DFT results

With PBEsol, we obtain for the Na2MgSnSe4 (100) surface (I-4) (thickness t = 10.3 Å) an ionization energy of 5.85 eV.
Calculations on WMo2ReSe8 (Pm) with rev-vdW-DF2 yield a density of states within about 0.4 eV of the Fermi level of 0.478 states/eV per atom.
With r2SCAN, we obtain for a neutral missing P atom (v_P) (site 3 of 4) in In2Ga5P4As3 (Cm) (28-atom supercell) a calculated widest gap near the Fermi level of 0.293 eV and a calculated gap between filled and empty levels of 0.000 eV.
With r2SCAN, we obtain for a neutral missing Ti atom (v_Ti) (next to 12 Fe and 4 Ti) in Ti3Fe8Al (P3m1) (36-atom supercell) (remark: doubtful) a density of states within about 0.4 eV of the Fermi level of 0.641 states/eV per atom, a spin polarisation near the Fermi level of -25.60 %, a net spin moment of the cell of 42.06 μB and a largest spin moment on one atom of 2.497 μB.
Calculations on distrontium stannate (Cmce) with r2SCAN yield a formation energy of -2.68 eV/atom.
Calculations on Cs2TlMnCl6 (Fm-3m) with PBEsol+DMFT yield a largest lasting moment of a d shell in the paramagnet of 4.353 μB and a largest instantaneous moment of a d shell of 4.437 μB.
Calculations on a neutral missing Rb atom (v_Rb) in CsRbSn2O3 (R-3m) (28-atom supercell) with r2SCAN yield a mean outward shift of the defect site's first shell of neighbours of 0.128 Å and a largest shift of a host atom of 0.128 Å.
With PET-OMat-S (machine-learned potential), we obtain for Sb3Te2 (R-3m) (remark: doubtful: it relaxed to a cell whose proportions differ from the given one's by over 8%) a bulk modulus of 38 GPa.
With vdW-DF, we obtain for the MgLaCuZn (110) surface (F-43m) (thickness t = 9.7 Å) (remark: doubtful: it includes the strain energy of another functional's geometry) a surface energy of 1.08 J/m2.
With PBEsol, we obtain for Ba2InTe4 (P21/m) (remark: doubtful) a density of states within about 0.4 eV of the Fermi level of 0.025 states/eV per atom.
With PBEsol, we obtain for Ba2IrO3 (Immm) a calculated band gap of 0.00 eV.
Calculations on MgLaPt2Al2 (P-3m1) with PBEsol yield a volume of 19.3 Å³/atom.
Calculations on pyrite-type zinc dioxide with PBEsol yield a volume of 9.7 Å³/atom.
Calculations on a neutral missing Al atom (v_Al) (2-fold site) in SrAg2Al5 (Immm) (32-atom supercell) with r2SCAN yield a density of states within about 0.4 eV of the Fermi level of 0.283 states/eV per atom.
With r2SCAN, we obtain for the VPd (100) surface (Pnma) (thickness t = 9.2 Å) a work function of 4.35 eV.
Calculations on Cu at the Ag position (Cu_Ag) in AgGa2Al5 (C2/m) (site fraction 1/4) with HSE12s yield a density of states within about 0.4 eV of the Fermi level of 0.303 states/eV per atom.